tetragonal BiGaPt2Zr2 (space group #122) / r2SCAN meta-GGA / energy separation ΔE to the next valence band 0.00 eV
orthorhombic AgNa2RbO2 (space group #58) / r2SCAN meta-GGA / energy separation ΔE to the next valence band 0.00 eV
monoclinic AlIn2LaSe6 (space group #15) / r2SCAN+rVV10 / energy separation ΔE to the next valence band 0.10 eV
tetragonal PdNa2H4 (space group #139) / r2SCAN meta-GGA / energy separation ΔE to the next valence band 0.63 eV
rhombohedral Rh3TlK2F12 (space group #166) / r2SCAN meta-GGA / energy separation ΔE to the next valence band 0.13 eV
tetragonal HfAg2F6 (space group #136) / r2SCAN meta-GGA / energy separation ΔE to the next valence band 0.00 eV
K3GaS3 (space group P21/c) / r2SCAN+rVV10 / energy separation ΔE to the next valence band 0.00 eV
orthorhombic C4H5N3 (space group #36) / r2SCAN+rVV10 / energy separation ΔE to the next valence band 0.00 eV
tetragonal Hg2RbFr2F7 (space group #139) / r2SCAN meta-GGA / energy separation ΔE to the next valence band 0.00 eV
monoclinic C8H8B2F4 (space group #14) / r2SCAN+rVV10 / energy separation ΔE to the next valence band 0.00 eV
orthorhombic ScZnCsSe3 (space group #63) / r2SCAN+rVV10 / energy separation ΔE to the next valence band 0.02 eV
orthorhombic MgCaSe2 (space group #63) / r2SCAN+rVV10 / energy separation ΔE to the next valence band 0.05 eV
rhombohedral Al2TlRbCl8 (space group #148) / r2SCAN+rVV10 / energy separation ΔE to the next valence band 0.31 eV
monoclinic sodium trifluoroberyllate (space group #15) / r2SCAN meta-GGA / energy separation ΔE to the next valence band 0.03 eV
rhombohedral PaHTeSe (space group #160) / r2SCAN+rVV10 / energy separation ΔE to the next valence band 0.26 eV
monoclinic C10H10ClNO3 (space group #4) / r2SCAN+rVV10 / energy separation ΔE to the next valence band 0.18 eV